crystal, case, functional, remark, result
α-cristobalite SiO2(101) surface with 4.9 single silanol groups per nm², "band of the antisymmetric Hf-O stretch of O bonded to C and Hf (one mode per cell) at the reacting site after the step O-H* + Hf(OEt)4 → O-Hf(OEt)3* + EtOH, 1.6 nm² cell", DFT (PBEsol), "not checked against measurements; the product may have lower forms; rough, from few k-points", "absolute IR intensity A per cell (E ∥ surface, both directions summed) 85 km/mol"
amorphous HfO2 surface carrying 6.7 × 10¹⁴ OH/cm², "band of the umbrella of CH3 bonded to Si (3 modes per cell) at the reacting site after the step O-H* + SiMe3(NMe2) → O-SiMe3* + HNMe2, 1.2 nm² cell", rev-vdW-DF2, "not checked against measurements; one small patch, and a learned potential made the glass; the product may have lower forms", infrared intensity per cell for polarization perpendicular to the surface 30 km/mol
β-phase Si3N4 (0001) surface with areal densities of 6.0 NH2/nm² and 6.0 NH/nm², "band of the antisymmetric Si-N stretch of N bonded to Hf and two Si (one mode per cell) at the reacting site after the step N-H* + N-Hf(NH2)3* → (N)2Hf(NH2)2* + NH3 (earlier: HfCl4 binds at N-H and loses Cl as HCl, then NH3 replaces the grafted group's Cl with NH2, releasing HCl (three times)), 1.5 nm² cell", DFT (PBEsol), "not checked against measurements; the product may have lower forms; rough, from few k-points", "absolute IR intensity A per cell (E ∥ surface, both directions summed) 740 km/mol"
"Si(100)-(2×1) with 0.5 ML OH and 0.5 ML H (one of each on every dimer, OH all on one side of the row)", "band of the bend of OH bonded to Hf and Si (one mode per cell) at the reacting site before the step O-H* + O-HfCl3* → (O)2HfCl2* + HCl (earlier: HfCl4 binds at O-H and loses Cl as HCl), 1.2 nm² cell", rev-vdW-DF2, not checked against measurements, infrared intensity per cell for polarization perpendicular to the surface 100 km/mol